2H-WSe₂, N dopant on a Se site complexed with a Cl dopant on a Se site (N_Se–Cl_Se), 2H polytype, at the measured lattice, charge 0, atom: W with 1 N at 2.00 Å, 4 Se at 2.52 to 2.54 Å and 1 Cl at 2.54 Å, 2.0 Å from the defect
functional: HSE06 ΔSCF on r2SCAN geometries
remark: such values missed their lab check, which had only other elements
core-level W 4f binding-energy shift (relative to the perfect crystal): 0.41 eV